An O atom (bonded to 1 In, 1 Ga and 1 Zn at 1.80 to 2.07 Å) in In-Ga-Zn oxide (amorphous, 5:1:6 metal atomic ratio) (defect-free, quenched sample 7) was studied in DFT-r2SCAN (remark: such values missed their lab check; a learned potential made the glass), where its electric quadrupole coupling constant C_Q of the O-17 nucleus equals 4.95 MHz and its EFG tensor asymmetry equals 0.66.

Within LAK on r2SCAN geometries, an O atom (bonded to 2 In, 1 Ga and 1 Zn; 3.54 Å from the defect) at an O vacancy holding two H (charge +2; as one H on metal and a hydroxyl; the missing O was bonded to 2 In and 2 Ga; nearest metals Ga at 1.7 Å, In at 2.3 Å, In at 2.4 Å, Ga at 2.6 Å and In at 3.5 Å) in In-Ga-Zn oxide (amorphous, 3:2:1 metal atomic ratio) (remark: such values missed their lab check; a learned potential made the glass) is found to have an electric quadrupole coupling constant C_Q of the O-17 nucleus of 2.75 MHz.

An O atom (bonded to 1 In, 2 Ga and 1 Zn; 2.39 Å from the defect) at an O vacancy holding one H (charge +1; as H on metal; the missing O was bonded to 1 In and 2 Ga; nearest metals Ga at 1.8 Å, In at 2.2 Å, Ga at 2.5 Å, Ga at 3.4 Å and Ga at 3.8 Å) in In-Ga-Zn oxide (amorphous, 2:3:1 metal atomic ratio) was studied in DFT-r2SCAN (remark: such values missed their lab check; a learned potential made the glass), where its electric quadrupole coupling constant C_Q of the O-17 nucleus equals -1.82 MHz and its EFG tensor asymmetry equals 0.53.

Within DFT-r2SCAN, an O atom (bonded to 3 Ga at 1.83 to 1.91 Å) in a-InGaO (In:Ga = 1:5) (defect-free, quenched sample 4) (remark: such values missed their lab check; a learned potential made the glass) is found to have an electric quadrupole coupling constant C_Q of the O-17 nucleus of 5.06 MHz and an EFG tensor asymmetry of 0.18.

Within HSE06 on r2SCAN geometries, an O atom (bonded to 3 In and 1 Ga; 3.96 Å from the defect) at interstitial H (charge -1; as a hydroxyl; nearest metals Ga at 2.4 Å, In at 2.5 Å, In at 2.7 Å, In at 2.9 Å and In at 3.0 Å) in a-InGaO (In:Ga = 2:1) (remark: such values missed their lab check; a learned potential made the glass; the structure isn't a minimum in HSE06; it may ionize in a larger cell; metals trap two of the electrons, and in HSE06 such forms are almost never as stable as charge +1) is found to have an electric quadrupole coupling constant C_Q of the O-17 nucleus of 3.86 MHz.

Within DFT-r2SCAN, an O atom (bonded to 4 Zn; 3.96 Å from the defect) at an O vacancy (charge +2; the missing O was bonded to 4 Zn; nearest metals Zn at 1.8 Å, Zn at 2.1 Å, Zn at 2.4 Å, Zn at 2.5 Å and Ga at 3.0 Å) in a-GaZnO (Ga:Zn = 1:1) (remark: such values missed their lab check; a learned potential made the glass) is found to have an electric quadrupole coupling constant C_Q of the O-17 nucleus of 3.14 MHz and an EFG tensor asymmetry of 0.54.

An O atom (neighbours Ga at 1.84 Å (which has 4 O), Zn at 1.91 Å (4 O), In at 2.13 Å (5 O), In at 2.51 Å (6 O); 2.54 Å from the defect) at an O vacancy with one H 2.5 Å away (charge -1; as H on metal; the missing O was bonded to 2 In and 1 Ga; the metals nearest to the vacant site are In at 1.4 Å, Ga at 1.6 Å, In at 2.2 Å, In at 3.2 Å and In at 3.5 Å) in amorphous In-Ga-Zn oxide (In:Ga:Zn = 10:1:1) was studied in HSE06 on r2SCAN geometries (remark: such values missed their lab check; a learned potential made the glass; metals trap two of the electrons, and in HSE06 such forms are almost never as stable as charge +1), where its electric quadrupole coupling constant C_Q of the O-17 nucleus equals 4.35 MHz and its EFG tensor asymmetry equals 0.60.

An O atom (bonded to 1 Ga and 2 Zn; 3.55 Å from the defect) at an O vacancy (charge +2; the missing O was bonded to 1 Ga and 3 Zn; nearest metals Ga at 2.0 Å, Zn at 2.1 Å, Zn at 2.7 Å, Zn at 2.8 Å and Ga at 3.4 Å) in In-Ga-Zn oxide (amorphous, 1:3:6 metal atomic ratio) was studied in LAK on r2SCAN geometries (remark: such values missed their lab check; a learned potential made the glass), where its electric quadrupole coupling constant C_Q of the O-17 nucleus equals 4.21 MHz.

An O atom (bonded to 2 In and 2 Zn at 1.95 to 2.37 Å) in In-Ga-Zn oxide (amorphous, 1:2:1 metal atomic ratio) (defect-free, quenched sample 8) was studied in HSE06 on r2SCAN geometries (remark: such values missed their lab check; a learned potential made the glass), where its electric quadrupole coupling constant C_Q of the O-17 nucleus equals 4.30 MHz.

An O atom (bonded to 2 In and 2 Ga; 3.56 Å from the defect) at an O vacancy (charge +2; the missing O was bonded to 1 In and 2 Ga; nearest metals Ga at 2.1 Å, In at 2.1 Å, Ga at 2.2 Å, Ga at 2.6 Å and Ga at 3.4 Å) in amorphous In-Ga oxide (In:Ga = 1:2) was studied in HSE06 on r2SCAN geometries (remark: such values missed their lab check; a learned potential made the glass), where its electric quadrupole coupling constant C_Q of the O-17 nucleus equals 3.33 MHz.

Within HSE06 on r2SCAN geometries, an O atom (bonded to 3 Ga; 3.51 Å from the defect) at an O vacancy holding one H (charge -1; as H on metal; the missing O was bonded to 3 Ga; nearest metals Ga at 1.4 Å, Ga at 1.5 Å, Ga at 2.6 Å, Ga at 2.8 Å and Ga at 3.4 Å) in amorphous Ga2O3 (remark: such values missed their lab check; a learned potential made the glass; the structure isn't a minimum in HSE06; metals trap two of the electrons) is found to have an electric quadrupole coupling constant C_Q of the O-17 nucleus of 6.01 MHz.

Within LAK on r2SCAN geometries, an O atom (bonded to 2 In and 2 Zn; 3.62 Å from the defect) at interstitial H (charge +1; as a hydroxyl; nearest metals In at 2.6 Å, Zn at 2.6 Å, In at 2.7 Å, In at 2.7 Å and In at 3.0 Å) in a-InZnO (In:Zn = 2:1) (remark: such values missed their lab check; a learned potential made the glass; includes a lasting rearrangement of the glass) is found to have an electric quadrupole coupling constant C_Q of the O-17 nucleus of -3.10 MHz.

Within DFT-r2SCAN, an O atom (bonded to 2 In and 1 Zn; 3.86 Å from the defect) at an O vacancy (charge +2; the missing O was bonded to 1 In and 3 Zn; nearest metals Zn at 2.3 Å, Zn at 2.3 Å, Zn at 2.5 Å, In at 2.5 Å and Zn at 3.1 Å) in amorphous In-Zn oxide (In:Zn = 1:3) (remark: such values missed their lab check; a learned potential made the glass; includes a lasting rearrangement of the glass) is found to have an electric quadrupole coupling constant C_Q of the O-17 nucleus of 5.52 MHz and an EFG tensor asymmetry of 0.58.

An O atom (bonded to 3 Ga at 1.82 to 1.95 Å) in a-GaZnO (Ga:Zn = 5:1) (defect-free, quenched sample 7) was studied in DFT-r2SCAN (remark: such values missed their lab check; a learned potential made the glass), where its electric quadrupole coupling constant C_Q of the O-17 nucleus equals 4.54 MHz and its EFG tensor asymmetry equals 0.25.

An O atom (bonded to 2 In, 1 Ga and 1 Zn; to 1 In, 1 Ga and 1 Zn without the defect; 2.96 Å from the defect) at an O vacancy holding two H (charge +2; as one H on metal and a hydroxyl; the missing O was bonded to 4 In; nearest metals In at 2.1 Å, In at 2.5 Å, In at 2.6 Å, In at 3.1 Å and In at 3.7 Å) in In-Ga-Zn oxide (amorphous, 3:1:1 metal atomic ratio) was studied in LAK on r2SCAN geometries (remark: such values missed their lab check; a learned potential made the glass; the sign means little, as η is near 1), where its electric quadrupole coupling constant C_Q of the O-17 nucleus equals -2.46 MHz.

Within DFT-r2SCAN, an O atom (bonded to 1 In and 3 Zn at 1.96 to 2.16 Å) in a-InZnO (In:Zn = 1:5) (defect-free, quenched sample 4) (remark: such values missed their lab check; a learned potential made the glass) is found to have an electric quadrupole coupling constant C_Q of the O-17 nucleus of -3.23 MHz and an EFG tensor asymmetry of 0.13.